DFT results

When the band of the antisymmetric Si-C stretch of CH3 bonded to Si (mixed with the rock of CH3 bonded to Si; symmetric Si-N stretch of NH bonded to two Si; the higher in wavenumber of 2 such; one mode per cell) at the reacting site after the step N-H* + SiMe3(NMe2) → N-SiMe3* + HNMe2 on (101) surface of α-cristobalite SiO2 with 4.9 NH2 groups per nm² (cell area 1.6 nm²) is calculated with DFT-PBEsol (remark: one of several forms of this termination; the product may have lower forms), the mean bond length ⟨r⟩ of the stretching bonds is 1.875 angstrom.

We ran DFT-PBEsol on the band of the antisymmetric C-H stretch of CH3 bonded to Si (6 modes per cell) at the reacting site after the step Si-H* + SiMe3(NMe2) → Si-SiMe3* + HNMe2 on (110) face of silicon with one hydrogen atom chemisorbed on each outermost atom (cell area 1.3 nm²) (remark: the product may have lower forms) and found that its mean bond length ⟨r⟩ of the stretching bonds is 1.103 angstrom.